* MoRhCu (space group Imm2): PET-OMat-S (machine-learned potential) formation energy per atom -0.05 eV/atom
* LiLaSn2O6 (space group R3): LDA (remark: doubtful: it includes the strain energy of another functional's geometry) formation energy per atom -2.45 eV/atom
* Na2NbO3F (space group I4mm): r²SCAN+D3(BJ)-ATM (remark: doubtful: it includes the strain energy of another functional's geometry) formation energy per atom -2.76 eV/atom
* In3GaTe10 (space group Cm): r²SCAN+D3(BJ) formation energy per atom -0.30 eV/atom
* Al5As4Sb (space group R3m): r²SCAN formation energy per atom -0.53 eV/atom
* MgRh2PtB (space group P4/mmm): SCAN formation energy per atom -0.56 eV/atom
* LuSeF (space group P4/nmm): r²SCAN+D3(BJ) formation energy per atom -3.09 eV/atom
* KCoSe2 (space group R3m): SCAN (remark: doubtful: it includes the strain energy of another functional's geometry) formation energy per atom -0.72 eV/atom
* Ti5Ge (space group Cmmm): r²SCAN formation energy per atom -0.28 eV/atom
* HfZrTi2N4 (space group I4/mmm): HSE (remark: doubtful: it includes the strain energy of another functional's geometry) formation energy per atom -1.76 eV/atom
* stannite copper zinc germanium sulfide (space group I-42m): GGA-PBEsol formation energy per atom -0.49 eV/atom
* copper cobalt tin selenide (space group I-42m): GGA-PBEsol formation energy per atom -0.20 eV/atom
* Al7P2As3Sb2 (space group R3m): GGA-PBEsol formation energy per atom -0.34 eV/atom
* Rh3Cd (space group P63/mmc): mBEEF formation energy per atom 0.11 eV/atom
* Ti4NbC4 (space group I4/m): LDA formation energy per atom -0.88 eV/atom
* HfTiW (space group Imma): HSE (remark: doubtful: it includes the strain energy of another functional's geometry) formation energy per atom 0.08 eV/atom
* Sr6SnSiO2 (space group Fm-3m): LDA (remark: doubtful: it includes the strain energy of another functional's geometry) formation energy per atom -1.58 eV/atom
* MgLaCu2 (space group P6_3/mmc): GGA-PBEsol formation energy per atom -0.13 eV/atom
* nickel indium sulfide (space group C2/m): r²SCAN+rVV10 formation energy per atom -0.70 eV/atom
* MgLaNO (space group P4/mmm): LDA formation energy per atom -1.97 eV/atom
* Zr6C5 (space group C2/m): r²SCAN+SOC formation energy per atom -1.03 eV/atom
* MgScZr (space group P3m1): optPBE-vdW formation energy per atom 0.01 eV/atom
* SiP (space group R-3m): LDA formation energy per atom -0.13 eV/atom; vs experiment: SiP (Cmc21): formation enthalpy = -61.9 kJ/mol, or -0.321 eV/atom (298 K)
* InGa3BAs5 (space group R3m): LDA (remark: doubtful: it includes the strain energy of another functional's geometry) formation energy per atom -0.09 eV/atom
* Hf5Cu (space group P4/mmm): optB88-vdW (remark: doubtful: it includes the strain energy of another functional's geometry) formation energy per atom -0.04 eV/atom
* GeAlSbSe (space group P3m1): rev-vdW-DF2 formation energy per atom -0.32 eV/atom
* MgAuGaSe3 (space group Cm): HSE formation energy per atom -0.73 eV/atom
* Ca2FeO3 (space group P-3m1): r²SCAN formation energy per atom -2.53 eV/atom
* orthorhombic copper germanium selenide (space group Imm2): r²SCAN-L (remark: doubtful: it includes the strain energy of another functional's geometry) formation energy per atom -0.26 eV/atom; vs experiment: formation enthalpy = -174.5 kJ/mol (298 K, EMF)
* AgTaF6 (space group R-3m): LDA formation energy per atom -2.82 eV/atom
* InSc2Zr (space group P4/mmm): GGA-PBEsol formation energy per atom -0.28 eV/atom
* Ni2Al (space group P-62m): AM05 (remark: doubtful: it includes the strain energy of another functional's geometry) formation energy per atom -0.43 eV/atom